Calculated properties

Compound & Symmetry & Case & Method & Computed smallest direct gap [eV] & experimental value \\
\hline
rock-salt LiBr & Fm-3m & at 15 GPa & RPBE & 6.300 & LiBr (NaCl structure, Fm-3m) at ambient pressure: band gap 7.6 eV \\
HfTiS4 & - & 2D sheet & DFT (r2SCAN) & 0.741 & - \\
Ba2LaTaO6 & Fm-3m & - & DFT (PBEsol) & 3.450 & - \\
GaAl2PAs2 & P3m1 & (0001)-plane biaxial strain: +1.5% & HSE06@PBE & 1.563 & - \\